Compound, Space group, Method, Remark, Result
Zn₁₁Fe₆Ti₆O₃₂ (zinc iron titanium oxide), R3̄m, r2SCAN+U, -, largest atomic magnetic moment 3.97 μB; saturation magnetization 0.00 T; energy advantage of parallel spin alignment over the best alternative arrangement -12 meV per magnetic atom
Th2MoN3, Immm, r2SCAN, the magnetic order is undecided, largest atomic magnetic moment 0.24 μB; saturation magnetization 0.00 T; modulus of the electron spin polarization P(E_F) 0.00 %; energy advantage of parallel spin alignment over the best alternative arrangement -4 meV per magnetic atom
Cm₃TaO₇, Pnma, r2SCAN, -, largest atomic magnetic moment 6.43 μB; saturation magnetization 0.00 T; energy advantage of parallel spin alignment over the best alternative arrangement -21 meV per magnetic atom
Fe₃PdB₂ (iron palladium boride), P1̄, r2SCAN, -, largest atomic magnetic moment 3.04 μB; saturation magnetization 1.41 T; modulus of the electron spin polarization P(E_F) 24 %; energy advantage of parallel spin alignment over the best alternative arrangement 29 meV per magnetic atom
Co-Ni compound Co₅Ni, P6̄2m, r2SCAN, -, largest atomic magnetic moment 1.91 μB; saturation magnetization 1.74 T; modulus of the electron spin polarization P(E_F) 69 %; energy advantage of parallel spin alignment over the best alternative arrangement 145 meV per magnetic atom
MnFe₅Si₄ (manganese iron silicide), C2/m, r2SCAN, -, largest atomic magnetic moment 2.89 μB; saturation magnetization 0.00 T; modulus of the electron spin polarization P(E_F) 0.00 %; energy advantage of parallel spin alignment over the best alternative arrangement -69 meV per magnetic atom
ScZrCo₂Si₂ (scandium zirconium cobalt silicide), Pmc2₁, r2SCAN, -, largest atomic magnetic moment 1.02 μB; saturation magnetization 0.00 T; modulus of the electron spin polarization P(E_F) 0.00 %; energy advantage of parallel spin alignment over the best alternative arrangement -35 meV per magnetic atom
Mn-Pt-Cu compound Mn₂Pt₅Cu, Cmmm, r2SCAN, -, largest atomic magnetic moment 4.02 μB; saturation magnetization 0.89 T; modulus of the electron spin polarization P(E_F) 17 %; energy advantage of parallel spin alignment over the best alternative arrangement 9 meV per magnetic atom
Ag₃CuIn₂O₂₄S₆, P1̄, r2SCANh, the magnetic order is undecided, largest atomic magnetic moment 0.80 μB; saturation magnetization 0.05 T; energy advantage of parallel spin alignment over the best alternative arrangement -1 meV per magnetic atom
Mg₂NiB₆ (magnesium nickel boride), Pbam, r2SCAN, the magnetic order is undecided, largest atomic magnetic moment 0.35 μB; saturation magnetization 0.00 T; modulus of the electron spin polarization P(E_F) 0.00 %; energy advantage of parallel spin alignment over the best alternative arrangement -1 meV per magnetic atom
Nb5Se8, P63/mmc, r2SCAN+rVV10, -, largest atomic magnetic moment 1.05 μB; saturation magnetization 0.06 T; modulus of the electron spin polarization P(E_F) 26 %; energy advantage of parallel spin alignment over the best alternative arrangement 5 meV per magnetic atom
Bi₂Mn₄Si, I4/mcm, r2SCAN, -, largest atomic magnetic moment 3.70 μB; saturation magnetization 0.00 T; modulus of the electron spin polarization P(E_F) 0.00 %; energy advantage of parallel spin alignment over the best alternative arrangement -28 meV per magnetic atom